When the reaction NH* + O* → OH* + N* on Si-terminated CoSi2(111) precovered with 9.9 N per nm² (slab cell with a surface area of 1.12 nm²) is calculated with r2SCAN+rVV10//rev-vdW-DF2 (remark: the same calculation in rev-vdW-DF2 missed its lab check on clean surfaces' barriers; the surface itself rearranges; the layer rearranges into a higher form than its reference, and a lower one may exist; the program warned about an electronic state; may include a further rebuilding of the surface), the E$_{a}$,rev (from separately adsorbed products) is 0.32 eV.
We ran RPBE//rev-vdW-DF2 on CO$_{2}$(ads) → CO(ads) + O(ads) on Ir(111) with a preadsorbed CO density of 7.8 nm⁻² (slab cell with a surface area of 1.03 nm²) (remark: the layer rearranges into a higher form than its reference, and a lower one may exist) and found that its E$_{a}$,rev (from separately adsorbed products) is 1.02 eV, its apparent activation energy relative to the gas-phase reactant is 2.01 eV and its E$_{TS}$(covered) − E$_{TS}$(clean), both relative to the gas phase is 0.92 eV.
When the dissociation of SiCl$_{4}$* into SiCl$_{3}$* and Cl* on the Si-terminated NiSi$_{2}$(111) surface precovered with 13.0 Si atoms/nm² (slab cell with a surface area of 1.15 nm²) is calculated with optB88-vdW//rev-vdW-DF2 (remark: the same calculation in rev-vdW-DF2 missed its lab check on clean surfaces' barriers; the surface itself rearranges; the saddle is mainly another motion than the bond's breaking), the E$_{a}$,rev (from separately adsorbed products) is 1.71 eV.
We ran rev-vdW-DF2 on the reaction SiH3CH3* → SiH2CH3* + H* on Si-terminated tetragonal MoSi2(112) precovered with 16.9 F per nm² (1.24 nm² cell) (remark: this method missed its lab check on clean surfaces' barriers; the surface itself rearranges; the layer rearranges into a higher form than its reference, and a lower one may exist; an adsorbed state may be short-lived; the layer has a lower arrangement that the search missed; may include a further rebuilding of the surface; only an estimate, as no saddle converged) and found that its E$_{a}$,rev (from separately adsorbed products) is 0.92 eV.